DFT results

wurtzite Zn0.67Mg0.33O with Ce on 2.08% of the cation sites and compensating vacancies on 2.08% of the cation sites, stress-free, one quasi-random Zn30Mg16CeO48 cell, uniform polarization reversal through the layered hexagonal structure
functional: r²SCAN+rVV10
V‡ per cation site: 22.58 Å³
ratio of lattice constants c/a at the transition state: 1.331
calculated VBM–CBM gap (at the transition state): 1.6 eV

Y/V co-substituted Pca2₁ ZrO2 (Y on 3.12% of cation sites, V on 3.12% of cation sites), zero stress, single Zr30YVO64 SQS, homogeneous polarization switching via Pbcm, O ions crossing the cation planes
functional: r²SCAN+rVV10
V‡ per cation site: 33.05 Å³
calculated VBM–CBM gap (at the transition state): 2.1 eV

substoichiometric polar Pca2_1 ZrO2 with uncompensated oxygen vacancies occupying 1.56% of the O sublattice, (111) film at 0% biaxial strain, Zr32O63 cell, lowest unconstrained path found for polarization reversal in 32 formula units
functional: r²SCAN+rVV10
V‡ per cation site: 33.93 Å³
calculated VBM–CBM gap (at the transition state): 1.5 eV

wurtzite GaN alloyed with Li and P at 4.17% and 4.17% of the cation sites, respectively, zero stress, single Ga44Li2P2N48 SQS, homogeneous polarization switching via the nonpolar h-BN-like phase
functional: r²SCAN+rVV10
V‡ per cation site: 21.97 Å³
ratio of lattice constants c/a at the transition state: 1.437
calculated VBM–CBM gap (at the transition state): 1.7 eV

co-substituted antipolar Pbca-Hf0.5Zr0.5O2 with Y at a cation fraction of 3.12% and H at an anion fraction of 1.56%, no applied stress, one SQS realization with cell contents Zr16Hf15YO63H
functional: r²SCAN+rVV10
V per cation: 33.41 Å³

polar Pca2₁ ZrO2 with cation-site La and anion-site H fractions of 3.12% and 1.56% respectively, unstressed, one Zr31LaO63H SQS, +P to −P along the lowest unconstrained path located, 32 f.u. switched
functional: r²SCAN+rVV10
V‡ per cation site: 34.30 Å³
calculated VBM–CBM gap (at the transition state): 4.5 eV

wurtzite GaN alloyed with Li and Ti at 2.08% and 4.17% of the cation sites, respectively, unstressed, one Ga45Ti2LiN48 SQS, +P to −P along the lowest unconstrained path located, 48 f.u. switched
functional: r²SCAN+rVV10
V‡ per cation site: 23.23 Å³
ratio of lattice constants c/a at the transition state: 1.640
calculated VBM–CBM gap (at the transition state): 2.0 eV

antipolar orthorhombic (Pbca) HfO2 with Ho on 6.25% of the cation sites and compensating vacancies on 1.56% of the O sites, stress-free, one quasi-random Hf30Ho2O63 cell
functional: r²SCAN+rVV10
V per cation: 33.31 Å³

non-polar orthorhombic (Pbcn) HfO2 with La on 3.12% of the cation sites and H on 1.56% of the anion sites, stress-free, one quasi-random Hf31LaO63H cell
functional: r²SCAN+rVV10
V per cation: 36.63 Å³

vacancy-compensated Nd-doped Pca2₁ ZrO2, Nd on 6.25% of cation sites and vacancies on 1.56% of O sites, (111) thin film, +2% epitaxial strain, one Zr30Nd2O63 SQS supercell, lowest unconstrained path found for ferroelectric switching of 32 f.u.
functional: r²SCAN+rVV10
remark: the saddle is unconfirmed; 4f levels left out
V‡ per cation site: 35.14 Å³
calculated VBM–CBM gap (at the transition state): 3.8 eV

polar orthorhombic (Pca21) Hf0.5Zr0.5O2 with Ag on 6.25% of the cation sites and compensating vacancies on 4.69% of the O sites, stress-free, one quasi-random Hf15Zr15Ag2O61 cell, uniform polarization reversal with oxygen crossing the cation planes, through Pbcm
functional: r²SCAN+rVV10
V‡ per cation site: 33.28 Å³
calculated VBM–CBM gap (at the transition state): 2.7 eV

polar orthorhombic (Pca21) Hf0.5Zr0.5O2 with Tb on 18.8% of the cation sites and compensating vacancies on 4.69% of the O sites, stress-free, one quasi-random Hf13Zr13Tb6O61 cell
functional: r²SCAN+rVV10
remark: the polar phase is strongly distorted; a more distorted form of the stress-free polar phase is lower
V per cation: 34.65 Å³
mean polar shift of the anions from ideal fluorite positions: 0.184 Å

rock salt ZnO with Mn on 4.17% of the cation sites, stress-free, one quasi-random Zn46Mn2O48 cell
functional: r²SCAN+rVV10
V per cation: 19.34 Å³
spin-only net moment per cell, calculation started from ferromagnetic alignment: 10 Bohr magnetons

cerium-doped Hf0.5Zr0.5O2, antipolar orthorhombic phase (Pbca), dopant concentration 12.5% of cation sites, epitaxially strained to the (111) plane of the polar phase at +2% biaxial strain, in its own lowest-energy orientation, single Hf14Zr14Ce4O64 SQS
functional: r²SCAN+rVV10
V per cation: 35.15 Å³
average in-plane stress (positive = tensile, negative = compressive): 7.9 GPa

polar Pca2₁ phase of ZrO2 doped with N on 3.12% of anion sites and compensated by vacancies on 1.56% of O sites, (111) film, biaxial strain of +2%, Zr32O61N2 cell, homogeneous reversal via Pbcm in which oxygen passes through the cation planes
functional: r²SCAN+rVV10
V‡ per cation site: 34.24 Å³
calculated VBM–CBM gap (at the transition state): 3.2 eV

charge-compensated Al/Gd co-doped polar orthorhombic HfO2 (Pca2_1) with Al on 6.25% and Gd on 6.25% of cation sites and vacancies on 3.12% of O sites, unstressed, one Hf28Al2Gd2O62 SQS, +P to −P along the lowest unconstrained path located, 32 f.u. switched
functional: r²SCAN+rVV10
remark: the polar phase is strongly distorted; the saddle is unconfirmed; 4f levels left out
V‡ per cation site: 33.36 Å³
calculated VBM–CBM gap (at the transition state): 4.2 eV

zinc blende GaN with Li on 12.5% of the cation sites and Si on 25% of the cation sites, stress-free, one quasi-random Ga30Si12Li6N48 cell
functional: r²SCAN+rVV10
V per cation: 21.31 Å³

vacancy-compensated Ba-doped Pca2₁ ZrO2, Ba on 6.25% of cation sites and vacancies on 3.12% of O sites, epitaxially strained to the (001) plane of the polar phase at +2% biaxial strain, in its own lowest-energy orientation, single Zr30Ba2O62 SQS
functional: r²SCAN+rVV10
V per cation: 35.05 Å³
average in-plane stress (positive = tensile, negative = compressive): 3.6 GPa

Ca/Ta co-substituted Pca2₁ Hf0.5Zr0.5O2 (Ca on 3.12% of cation sites, Ta on 6.25% of cation sites), no applied stress, Zr15Hf14Ta2CaO64 quasirandom supercell (one configuration), homogeneous reversal via polar-spacer layer interchange
functional: r²SCAN+rVV10
remark: another path to the same state is lower
V‡ per cation site: 35.74 Å³
calculated VBM–CBM gap (at the transition state): 4.7 eV

antipolar orthorhombic (Pbca) Hf0.5Zr0.5O2 with Ti on 12.5% of the cation sites, clamped to the polar phase's (001) plane at +2% biaxial strain, in its own lowest orientation, one quasi-random Hf14Zr14Ti4O64 cell
functional: r²SCAN+rVV10
V per cation: 33.28 Å³
average in-plane stress (positive = tensile, negative = compressive): 7.9 GPa

ZrO2 (Pca2₁) doped with Ti at 12.5% of the cation sublattice, (111) epitaxial film, biaxial strain of -2%, alloy modelled by one Zr28Ti4O64 SQS, spatially uniform switching where the spacer layers turn polar and the polar layers turn into spacers
functional: r²SCAN+rVV10
V‡ per cation site: 33.12 Å³
calculated VBM–CBM gap (at the transition state): 3.5 eV

wurtzite AlN alloyed with In and Lu at 4.17% and 4.17% of the cation sites, respectively, zero stress, single Al44In2Lu2N48 SQS, homogeneous polarization switching via the nonpolar h-BN-like phase
functional: r²SCAN+rVV10
V‡ per cation site: 20.39 Å³
ratio of lattice constants c/a at the transition state: 1.290
calculated VBM–CBM gap (at the transition state): 3.3 eV

Be-Si codoped zincblende GaN with 16.7% and 16.7% of the cations replaced, respectively, no applied stress, one SQS realization with cell contents Ga32Be8Si8N48
functional: r²SCAN+rVV10
V per cation: 20.58 Å³

wurtzite AlN alloyed with Zn and Ti at 8.33% and 8.33% of the cation sites, respectively, -3% biaxially strained (0001) film, disorder represented by a single Al40Zn4Ti4N48 SQS, concerted polarization flip through the flat-layered hexagonal structure
functional: r²SCAN+rVV10
V‡ per cation site: 18.71 Å³
ratio of lattice constants c/a at the transition state: 1.533
calculated VBM–CBM gap (at the transition state): 1.6 eV

tetragonal Hf0.75Zr0.25O2:Ti (P42/nmc, Ti at 3.12% of cations), no applied stress, one SQS realization with cell contents Hf23Zr8TiO64
functional: r²SCAN+rVV10
V per cation: 33.06 Å³

wurtzite AlN alloyed with Mg and Sn at 25% and 25% of the cation sites, respectively, zero stress, single Al24Mg12Sn12N48 SQS, homogeneous polarization switching via the nonpolar h-BN-like phase
functional: r²SCAN+rVV10
V‡ per cation site: 22.76 Å³
ratio of lattice constants c/a at the transition state: 1.273
calculated VBM–CBM gap (at the transition state): 1.1 eV

layered hexagonal ZnO doped with 25 cat% Cd, held flat, wz (0001) in-plane lattice, ε∥ = +2%, 1 SQS, Zn36Cd12O48
functional: r²SCAN+rVV10
V per cation: 23.75 Å³
c-to-a ratio: 1.413
average in-plane stress (positive = tensile, negative = compressive): -10.6 GPa

polar orthorhombic (Pca21) Hf0.5Zr0.5O2 with Ba on 3.12% of the cation sites and compensating vacancies on 1.56% of the O sites, clamped to the polar phase's (111) plane at +1% biaxial strain, in its own lowest orientation, one quasi-random Zr16Hf15BaO63 cell
functional: r²SCAN+rVV10
V per cation: 34.21 Å³
average in-plane stress (positive = tensile, negative = compressive): 3.3 GPa

magnesium-substituted zincblende AlN with a cation-site dopant fraction of 12.5% balanced by vacancies at 4.17% of the nitrogen positions, no applied stress, one SQS realization with cell contents Al42Mg6N46
functional: r²SCAN+rVV10
V per cation: 21.61 Å³

layered hexagonal (held flat) GaN with Mg on 8.33% of the cation sites and Ti on 8.33% of the cation sites, clamped to the wurtzite phase's (0001) plane at -2% biaxial strain, one quasi-random Ga40Mg4Ti4N48 cell
functional: r²SCAN+rVV10
V per cation: 21.92 Å³
c-to-a ratio: 1.635
average in-plane stress (positive = tensile, negative = compressive): -30.5 GPa

wurtzite AlN with Hf on 2.08% of the cation sites and C on 2.08% of the anion sites, stress-free, one quasi-random Al47HfCN47 cell, uniform polarization reversal through the layered hexagonal structure
functional: r²SCAN+rVV10
V‡ per cation site: 19.83 Å³
ratio of lattice constants c/a at the transition state: 1.304
calculated VBM–CBM gap (at the transition state): 3.8 eV